DFT results

Compound, Space group, System, Theory, a_iso(¹⁴N) [MHz], Nitrogen-14 anisotropic hyperfine parameter (A∥ − a)/2 [MHz], e²Qq/h (¹⁴N) [MHz], Voronoi atomic spin population ρ [electrons]
wurtzite AlN, "P63mc, no. 186", "Na atom occupying an Al lattice site, charge +1, spin 3/2, about C3v symmetry, nucleus: N with 4 Al at 1.88 to 1.90 Å, 5.12 Å from the atom with the most spin, mean of 3 alike", PBEsol on HSE06 geometries, 0.34, 0.68, -0.09, 0.038